DFT results

## TiAsPO6F2 (P3m1, #156)
rVV10 results
formation energy: -2.3 eV/atom

## MgSc2CAs (P4/mmm, #123)
SevenNet-0 (machine-learned potential) results
formation energy: -0.7 eV/atom

## Ca2BiBr (R-3m, #166)
PBEsol+D3 results
remark: doubtful: it includes the strain energy of another functional's geometry
formation energy: -1.4 eV/atom

## KLiMgO2 (C2/m, #12)
SCAN+rVV10 results
remark: doubtful: it includes the strain energy of another functional's geometry
formation energy: -2.2 eV/atom

## WNbFe (Imma, #74)
PBEsol results
formation energy: 0.2 eV/atom

## monoclinic gallium telluride (C2/m, #12)
LDA results
remark: doubtful: it includes the strain energy of another functional's geometry
formation energy: -0.3 eV/atom
expt.: formation enthalpy = -78.8 kJ/mol (298 K, calorimetry)

## Ag2LaAs2 (P-3m1)
PBEsol results
formation energy: -0.6 eV/atom

## PtPdTe3S (P3m1, #156)
HSE06+D3(BJ) results
formation energy: -0.4 eV/atom

## LaZrB4 (P6/mmm, #191)
r²SCAN results
formation energy: -0.7 eV/atom

## In2Ga2PSbAs2 (Pm, #6)
r²SCAN results
formation energy: -0.3 eV/atom

## ZrTi2Te6 (P-31m, #162)
optB88-vdW results
formation energy: -0.8 eV/atom

## SrSbAs2 (C2/m)
r²SCAN results
formation energy: -0.6 eV/atom

## Zr3P2O3 (Cmcm, #63)
HSE06 results
remark: doubtful: it includes the strain energy of another functional's geometry
formation energy: -2.2 eV/atom

## TiRuIrGa (F-43m)
TM results
formation energy: -0.8 eV/atom

## Ag2In2GeO6 (C2/m, #12)
r²SCAN results
formation energy: -1.3 eV/atom

## ordered Mg0.2Zn0.8Te (I-4m2, #119)
r2SCAN+rVV10 results
formation energy: -0.6 eV/atom